Calculations on NbNiSn (space group F-43m) with MACE-MPA-0 (machine-learned potential) (remark: without LO-TO splitting) yield an ω$_{max}$(Γ) of 230 cm^-1.

With DFT (PBEsol), we obtain for Sc$_{2}$NS (space group P6$_{3}$/mmc) (remark: without LO-TO splitting) an ω$_{max}$(Γ) of 458 cm^-1.

Calculations on PdAuBi$_{6}$ (space group R-3) with DFT (PBEsol) (remark: without LO-TO splitting) yield an ω$_{max}$(Γ) of 153 cm^-1.

With MACE-MPA-0 (machine-learned potential), we obtain for IrCo$_{4}$Ni$_{3}$ (space group P3m1) (remark: without LO-TO splitting) an ω$_{max}$(Γ) of 251 cm^-1.